Calculated properties

Zr2AlN3 (001) in I4/mmm, No. 139, d_slab = 6.7 Å / PBEsol / average nearest-neighbor distance 2.066 Å / z_max − z_min of the slab's atomic positions 4.225 Å / closest atom–atom distance 2.020 Å
In2O3 (001) in C2/m, No. 12, d_slab = 19.8 Å / PBEsol / average nearest-neighbor distance 2.115 Å / z_max − z_min of the slab's atomic positions 17.66 Å / closest atom–atom distance 2.065 Å
Sb, (11-20) slab, ~9 Å thick, outermost Sb replaced by As / PBE / average nearest-neighbor distance 2.590 Å / vertical height h between the lowest and highest atoms 5.802 Å / nearest-neighbor distance between a substituted site and the rest of the film 2.761 Å
RuCo3Ni2 (110) in Pmmm, No. 47, d_slab = 4.1 Å / PBEsol / average nearest-neighbor distance 2.389 Å / z_max − z_min of the slab's atomic positions 2.064 Å / closest atom–atom distance 2.348 Å
BaCuP (11-20) in P6_3/mmc, No. 194, d_slab = 8.2 Å / LDA / average nearest-neighbor distance 2.516 Å / z_max − z_min of the slab's atomic positions 6.514 Å / closest atom–atom distance 2.203 Å
BiSbGa2Te6 in Pm, sheet, 1 layer / PBE+D3(BJ) / average nearest-neighbor distance 2.700 Å / vertical height h between the lowest and highest atoms 8.356 Å / a-axis lattice constant 4.240 Å / b 6.928 Å
1T-PtS2 in P-3m1, sheet, 1 layer / rev-vdW-DF2 / average nearest-neighbor distance 2.397 Å / vertical height h between the lowest and highest atoms 2.496 Å / a-axis lattice constant 3.544 Å
rock-salt GaN (001), d_slab = 12.7 Å / PBEsol / average nearest-neighbor distance 2.095 Å / z_max − z_min of the slab's atomic positions 10.57 Å / closest atom–atom distance 2.065 Å
ZnInAlS4 (11-20) in R3m, No. 160, d_slab = 9.9 Å / PBE / average nearest-neighbor distance 2.347 Å / z_max − z_min of the slab's atomic positions 8.194 Å / closest atom–atom distance 2.215 Å
KMnP (100) in P4/nmm, No. 129, d_slab = 5.7 Å / PBE (remark: not the ground state) / average nearest-neighbor distance 2.586 Å / z_max − z_min of the slab's atomic positions 4.439 Å / closest atom–atom distance 2.217 Å
LaCoSi in P4/nmm, (100) surface, 8.0 Å film / PBEsol / average nearest-neighbor distance 2.437 Å / z_max − z_min of the slab's atomic positions 6.333 Å / closest atom–atom distance 2.249 Å
D03 Fe3Ga (110), d_slab = 6.0 Å / PBEsol / average nearest-neighbor distance 2.443 Å / z_max − z_min of the slab's atomic positions 4.351 Å / closest atom–atom distance 2.404 Å